According to DFT (PBEsol), Ru at the Σ11 (113)[1$\bar{1}$0] STGB in fcc Cu (boundary loaded with 1.18 solute atoms per nm²) (remark: the same calculation in r2SCAN missed its lab check; the solute's site lies off the boundary plane) has a segregation energy from its most stable site in bulk Cu (negative if bound) (most stable site) of -0.01 eV.
According to HSE06 on r²SCAN geometries, an O atom (bonded to 1 In and 3 Zn; 3.42 Å from the defect) at an O vacancy (charge +2; the missing O was bonded to 3 In; nearest metals In at 2.1 Å, In at 2.3 Å, In at 2.9 Å, Zn at 2.9 Å and Zn at 3.1 Å) in amorphous indium-zinc oxide (1:5 In:Zn) (remark: such values missed their lab check; a learned potential made the glass; includes a lasting rearrangement of the glass) has a quadrupole coupling C_Q of ¹⁷O of -3.28 MHz.
At the HSE06 hybrid DFT level, near-interface N vacancy in Al$_2$O$_3$/GaN(0001) (0.9 Å into GaN from interface 2, N-polarity (000$\bar{1}$) face of GaN touching Al$_2$O$_3$, 1 bonds to Al and 3 to Ga) (remark: one site in one model) shows a net spin moment (charge state 0) of 1 μB, a shortest distance across the vacancy, Ga-Ga (charge state 0) of 2.73 Å and a largest Hirshfeld spin of one atom, on Ga (charge state 0) of 0.27 μB.
At the LAK on r²SCAN geometries level, a Zn atom (bonded to 4 O at 1.90 to 2.17 Å) in amorphous phase of In-Ga-Zn-O with 1:3:2 cation stoichiometry (quenched structure 7, no defects) (remark: such values missed their lab check; a learned potential made the glass) shows a quadrupole coupling C_Q of ⁶⁷Zn of -28.7 MHz.
At the DFT (PBEsol) level, Gd-doped polar orthorhombic Hf$_{0.5}$Zr$_{0.5}$O$_2$ (Pca2₁) with Gd on 6.25% of cation sites and charge-compensating vacancies on 1.56% of O sites (ε$_{biax}$ = +1%, (001) film, one Hf$_{15}$Zr$_{15}$Gd$_2$O$_{63}$ SQS, monodomain, axes: 1 long, 3 along P (P = 0 in fluorite)) (remark: not checked against measurements) shows an elastic constant C11 of 313 GPa, an elastic constant C22 of 357 GPa, an elastic constant C33 of 346 GPa, an elastic constant C23 of 115 GPa, an elastic constant C13 of 99 GPa and an elastic constant C12 of 117 GPa.
According to scalar-relativistic r²SCAN, an isolated pair of neutral In and Ba atoms (lowest electronic state found, head-on collision, by centre-of-mass energy) (remark: not checked against measurements) has a distance of closest approach (at 1 eV) of 2.411 Å, a distance of closest approach (at 3 eV) of 2.227 Å, a distance of closest approach (at 10 eV) of 1.922 Å, a distance of closest approach (at 30 eV) of 1.612 Å, a distance of closest approach (at 100 eV) of 1.273 Å and a distance of closest approach (at 300 eV) of 1.003 Å.
At the ωB97M-V//r²SCAN+rVV10 level, the reaction C2H5O* + H2 → EtOH + H* at a full inhibitor layer of ethanol (bound by EtOH + OH* → C2H5O* + H2O; 3.4 per nm²) on amorphous SiO2 with 4.1 OH per nm² (1.45 nm² cell) (remark: r2SCAN+rVV10 missed its lab check on layers' densities and losses; one patch of a glass that a learned potential made; the slab has a lower form) shows a reaction energy (from the separated reactants to the adsorbed products) of 0.80 eV, a reaction energy (from the separated reactants to the separated products) of 1.31 eV and a desorption energy of the gaseous product of 0.51 eV.
According to r²SCAN+rVV10, a C atom (in C5H9O2; bonded to 2 O and C) of reacted tBuCOOH (split into C5H9O2 (on Hf) and H (on O)) on hydroxylated monoclinic HfO2(-111), with 2.3 terminal OH and 2.3 bridging OH per nm² (coverage 0.76 per nm²) (remark: other products may be lower) has a shortest bond length C-O of 1.25 Å, a longest bond length C-O of 1.28 Å, a bond length C-C of 1.52 Å and a height above the adsorbate-free surface's top heavy atom of 0.7 Å.